DFT results

When Y2Rh4TlPb (R-3m) is calculated with r²SCAN, the maximum local moment m_max is 0.22 μB, the μ_0M_s is 0.06 T, the magnitude of the spin polarisation P at the Fermi energy is 55 % and the energy of the lowest non-ferromagnetic order relative to the ferromagnetic state is 5 meV per magnetic atom.
We ran r²SCAN on Zr3Mo2Al3B (#63) (remark: the magnetic order is undecided) and found that its maximum local moment m_max is 0.43 μB, its μ_0M_s is 0.05 T, its magnitude of the spin polarisation P at the Fermi energy is 16 % and its energy of the lowest non-ferromagnetic order relative to the ferromagnetic state is 0.0 meV per magnetic atom.
We ran r²SCAN on ThPaPt2 (#14) (remark: the magnetic order is undecided) and found that its maximum local moment m_max is 0.36 μB, its μ_0M_s is 0.00 T, its magnitude of the spin polarisation P at the Fermi energy is 0.0 % and its energy of the lowest non-ferromagnetic order relative to the ferromagnetic state is -1 meV per magnetic atom.
We ran r²SCAN on Ni2ZrN2 (P-3m1) and found that its maximum local moment m_max is 0.87 μB, its μ_0M_s is 0.00 T, its magnitude of the spin polarisation P at the Fermi energy is 0.0 % and its energy of the lowest non-ferromagnetic order relative to the ferromagnetic state is -25 meV per magnetic atom.
We ran r2SCAN+rVV10 on La3MnBi5 (P63/mcm) and found that its maximum local moment m_max is 4.17 μB, its μ_0M_s is 0.17 T, its magnitude of the spin polarisation P at the Fermi energy is 28 % and its energy of the lowest non-ferromagnetic order relative to the ferromagnetic state is 42 meV per magnetic atom.
We ran r2SCAN+rVV10 on RaSrSb (#129) and found that its maximum local moment m_max is 0.20 μB, its μ_0M_s is 0.00 T, its magnitude of the spin polarisation P at the Fermi energy is 0.0 % and its energy of the lowest non-ferromagnetic order relative to the ferromagnetic state is -10 meV per magnetic atom.
When MgMnSeS (#129) is calculated with r²SCAN, the maximum local moment m_max is 4.32 μB, the μ_0M_s is 0.00 T and the energy of the lowest non-ferromagnetic order relative to the ferromagnetic state is -71 meV per magnetic atom.
We ran r²SCAN on SrLaTi2O6 (I-42m) (remark: the magnetic order is undecided) and found that its maximum local moment m_max is 0.12 μB, its μ_0M_s is 0.03 T, its magnitude of the spin polarisation P at the Fermi energy is 7 % and its energy of the lowest non-ferromagnetic order relative to the ferromagnetic state is 2 meV per magnetic atom.